{"compound": "Pca2₁ Hf₀.₅Zr₀.₅O₂", "system": "(101) film, -1% biaxial strain, Hf₁₆Zr₁₆O₆₄ SQS cell, single domain, axis 1 = long axis, axis 3 ∥ P (fluorite reference)", "method": "r²SCAN", "remark": "not checked against measurements", "elastic constant C44 [GPa]": 95, "elastic constant C55 [GPa]": 94, "elastic constant C66 [GPa]": 137}
{"compound": "wurtzite GaN", "system": "(0001) film at 0% biaxial strain, lowest unconstrained path found for polarization reversal in 48 formula units", "method": "HSE06 on r2SCAN+rVV10 geometries", "remark": "not checked against measurements", "ΔEsw (switching barrier) [meV per formula unit]": 119.5}
{"compound": "otherwise pristine 2×1-reconstructed silicon (001) surface", "system": "band of the Si-H stretch of SiH bonded to Ge and two Si (one mode per cell) at the reacting site before the step H* + H* → H2(g) (at the two atoms of one dimer (Si-H and Ge-H)), cell area 2.4 nm²", "method": "rev-vdW-DF2", "band position (harmonic approximation) [cm⁻¹]": 2092}
{"compound": "amorphous In-Ga-Zn oxide (In:Ga:Zn = 2:1:2)", "system": "hydroxyl's O at an O vacancy holding two H (charge +2)", "method": "LAK ΔSCF on r2SCAN geometries", "remark": "a learned potential made the glass; without the cell's charged background, about 0.2 eV higher per unit of positive charge; some sites aren't minima in HSE06", "mean shift in O 1s core-electron binding energy (ΔCEBE) across 4 sites, measured from the oxygen average in the defect-free film [eV]": 1.48, "shift in O 1s core-electron binding energy (ΔCEBE) from the O average of the film without defects, minimum of 4 sites [eV]": 1.15, "Eb(O 1s, highest of 4 sites) − Eb(O 1s, defect-free film mean) [eV]": 1.87}
{"compound": "an adlayer of NH on Si-terminated NiSi2(111)", "system": "1.15 nm² cell", "method": "RPBE//rev-vdW-DF2", "remark": "not checked against measurements; the surface itself rearranges", "E_form per adsorbate (mean, 12.2 nm⁻², reference states NH₃(g), H₂(g)) [eV]": 0.58}
{"compound": "Ca-Zr co-doped wurtzite AlN with 16.7% Ca and 16.7% Zr on the cation sites", "system": "(0001) film, +2% epitaxial strain, one Al₃₂Ca₈Zr₈N₄₈ SQS supercell", "method": "GGA-PBEsol", "remark": "not checked against measurements", "longitudinal sound velocity v33^D [km/s]": 7.64}
{"compound": "oxygen vacancy with incorporated hydrogen near the interface between amorphous SiO₂ and the amorphous InGaZnO₄ beneath it", "system": "z = 0.3 Å into amorphous SiO₂, with z = 0 at interface 1", "method": "r²SCAN", "remark": "one site in one model; a nearby site is lower; a lower state of another sort isn't counted; the passivant doesn't stay bonded at the defect; its depth differs with its charge; not checked against measurements", "Eb (positive if bound) vs. interstitial H 4.1 Å into amorphous SiO₂, EF at the valence band maximum of amorphous InGaZnO₄ [eV]": 0.51}
{"compound": "interstitial Hf near the interface of monoclinic HfO2(001) on amorphous SiO2", "system": "1.1 Å into the amorphous SiO2 from interface 2, bonded to 5 O at charge +4, bonded to 6 O at charge -2", "method": "r²SCAN", "remark": "one site in one model; a metastable level in HSE06; includes a wider rearrangement of the stack; the defect moves or rebonds away from this site; the same calculation in HSE06 missed its lab check", "E(+3/+2) − Ev, m-HfO₂ [eV]": 1.77, "E(+2/+1) − Ev, m-HfO₂ [eV]": 3.72, "E(+1/0) − Ev, m-HfO₂ [eV]": 2.95}
{"compound": "a 3-atom Mo cluster on bare InP(110)", "system": "lowest form found, including any reaction with the surface", "method": "r2SCAN+rVV10", "remark": "this method missed its lab check; may include a change of the surface itself; an atom lies within the surface; it reacts with the surface, and a lower structure may well be missing", "average adatom–adatom binding energy per atom of the cluster, isolated-adatom reference (positive = attractive) [eV]": 0.97, "energy per metal atom referenced to the bulk phase of the metal [eV]": 1.57, "binding energy per atom relative to free atoms (positive = bound) [eV]": 4.42}
{"compound": "bare Co(0001) surface", "system": "reacted MoF6 (split into F5Mo (on Co) and F (on Co)), surface coverage 1.19 nm⁻²", "method": "r2SCAN on r2SCAN+rVV10 geometries", "remark": "other products may be lower", "surface work function in the presence of the adsorbate [eV]": 5.79}
{"compound": "pristine RuAl(110)", "system": "W atom (in Cl4W; bonded to 4 Cl, and to 2 Ru and 2 Al of the surface) of reacted WCl6 (split into Cl4W (on Al and Ru) and 2 × Cl (on Al and Ru)), surface coverage 1.00 nm⁻²", "method": "r2SCAN ΔSCF on r2SCAN+rVV10 geometries", "remark": "its lab check passed, but had no case like this; its calibration, in a metal, may not carry over; other products may be lower; less sure for a transition metal in a compound", "binding energy of the W 4f7/2 photoemission line (zero at the Fermi level, calibrated using one measured line) [eV]": 32.60}
{"compound": "gaseous TiCl3(NC4H8)", "system": "name: trichloro(pyrrolidino)titanium", "method": "ωB97M-V//ωB97X-D3(BJ)", "nitrogen 2p content of the orbital vacated by vertical electron removal [%]": 56, "hydrogen 1s content of the orbital vacated by vertical electron removal [%]": 14, "titanium 3d content of the orbital vacated by vertical electron removal [%]": 12, "chlorine 3p content of the orbital vacated by vertical electron removal [%]": 10, "carbon 2p content of the orbital vacated by vertical electron removal [%]": 6, "r_rms (ionized orbital, vertical ionization) [Å]": 1.8}
{"compound": "gaseous SnH2(OH)2", "system": "name: dihydridodihydroxotin", "method": "ωB97M-V//ωB97X-D3(BJ)", "weight of Sn-centered 5p orbitals in the relaxed anion's excess-electron orbital [%]": 44, "weight of Sn-centered 5s orbitals in the relaxed anion's excess-electron orbital [%]": 18, "weight of H-centered 1s orbitals in the relaxed anion's excess-electron orbital [%]": 17, "weight of O-centered 2p orbitals in the relaxed anion's excess-electron orbital [%]": 16, "fraction of the relaxed anion's excess-electron orbital outside the occupied free-atom shells [%]": 5, "excess-electron orbital RMS radius (optimised anion) [Å]": 2.1}
{"compound": "Mn solute at the CSL-matched Cu(111)‖Ti(0001) interface", "system": "A = 0.66 nm² per solute, coincidence lattice of 4:3 surface meshes, azimuthal rotation 30°, Ti strained by -0.6% and -0.6%", "method": "r²SCAN", "remark": "not checked against measurements; an idealized interface, with no sites tried inside the Ti", "minimum segregation energy over all sites, relative to a substitutional site in bulk Cu (negative if bound) [eV]": 0.01}
{"compound": "one Pb atom on free-standing pristine monolayer 1H-WS2", "method": "r2SCAN+rVV10", "remark": "not checked against measurements; assumes that the spin changes freely", "out-of-plane migration barrier through the layer from the landing site [eV]": 8.29}
{"compound": "the gas-phase dissociative ionization e⁻ + SiF(SH) → Si(SH) + F⁺ + 2 e⁻", "method": "CCSD(T)//ωB97X-D3(BJ)", "remark": "not checked against measurements", "0 K thermochemical threshold energy [eV]": 23.45}
{"compound": "the reaction SiHCH3* → CH3* + SiH* on W(110)", "method": "r2SCAN+rVV10//rev-vdW-DF2", "remark": "not checked against measurements", "energy of reaction with all species adsorbed separately [eV]": -0.18}
{"compound": "bare α-Al2O3(0001)", "system": "recoil ejection of O from the surface, kick 25° from the outward normal at a random open azimuth to the O atom, which has 3 O-Al bonds to the surface and lies 0.14 Å below the highest atom, 1.37 nm² cell at 0 K, one trajectory after a recoil of 14.09 eV", "method": "r2SCAN molecular dynamics", "surface-normal KE of O (t = 4.92 fs) [eV]": 10.44, "surface-normal KE of O (t = 9.47 fs) [eV]": 8.63, "surface-normal KE of O (t = 14.58 fs) [eV]": 6.39, "surface-normal KE of O (t = 20.47 fs) [eV]": 4.76, "surface-normal KE of O (t = 28.18 fs) [eV]": 3.68, "surface-normal KE of O (t = 35.47 fs) [eV]": 2.80}
{"compound": "the reaction Co(CO)3(NO)(g) + Si2H6(g) → CoSi2(s) + 3 CO(g) + 1/2 H2(g) + NH3(g) + H2O(g)", "method": "ωB97M(2) with measured sublimation enthalpies and rev-vdW-DF2's formation energy of the solid", "remark": "the same calculation in ωB97M-V missed its lab check", "enthalpy of reaction at 298 K [eV]": -1.64}
{"compound": "the reaction Cu(acac)2* → Cu(CH3C(O)CHC(CH2)O)(acac)* + H* on Al-terminated θ-CuAl2(001) precovered with 21.9 Cu per nm²", "system": "1.83 nm² cell, acac: acetylacetonate", "method": "harmonic transition-state theory on RPBE//rev-vdW-DF2", "remark": "the surface itself rearranges; the layer rearranges into a lower form than its reference; an adsorbed state may be short-lived; it may split as it lands; counts from the reactant's rearranged layer; the top may be too high, as its layer is in a higher form than the reactant's; the layer is metastable; may be too fast, as any rise to the separated fragments isn't counted", "log₁₀ of the forward rate constant kf (s⁻¹) at 200 °C": -2.3, "log₁₀ of the forward rate constant kf (s⁻¹) at 300 °C": 0.1, "log₁₀ of the forward rate constant kf (s⁻¹) at 400 °C": 1.8}
{"compound": "the reaction TiI4* + SiH3* → TiI3* + SiH3I* on Si-terminated C54-TiSi2(111)", "method": "harmonic transition-state theory on r2SCAN+rVV10//rev-vdW-DF2", "remark": "the same calculation in rev-vdW-DF2 missed its lab check on barriers; a pose with a barely broken bond is lower", "log10 of the reverse rate constant in s⁻¹ at 300 °C, per site at unit coverages": 6.9}
{"compound": "the aqueous cleavage of the Si-N bond of Si(OSiH3)2(OH)-NHSiH3 (a cluster model of silicon oxynitride) by H3PO4", "system": "3 further explicit waters, etchant at 1 mol/L, associative path", "method": "ωB97M-V/SMD//B3LYP-D4", "remark": "this method missed its lab check; ωB97M-V's Si-N barriers are far below those from measured etch rates", "activation free energy at 25 °C (largest rise from the reactants or any earlier minimum) [kJ mol⁻¹]": 39.7, "per-bond log10 TST rate (rate in s⁻¹) for 1 M etchant at T = 25 °C": 5.8, "log_10 of the per-bond second-order Eyring rate constant (M⁻¹ s⁻¹) at 25 °C in the dilute limit": 5.8}
{"compound": "clean (010) face of orthorhombic NiSi (Pnma, shortest axis b)", "system": "C atom (bonded to 3 H and Ga, and to Ni of the surface) of intact adsorbed GaMe3, surface coverage 0.89 nm⁻²", "method": "RPBE ΔSCF on r2SCAN+rVV10 geometries", "remark": "its lab check passed, but had no case like this; the thin slab distorts; the surface is metastable, as it has a lower form; at best metastable, as a reacted form is lower", "binding energy of the C 1s photoemission line (zero at the Fermi level, calibrated using one measured line) [eV]": 283.44}
{"compound": "reaction Zn(dmap)* → Zn* + dmap* on Cu(111)", "system": "dmap: 1-dimethylamino-2-propoxide", "method": "RPBE//rev-vdW-DF2", "forward activation barrier from the adsorbed reactant [eV]": 0.97}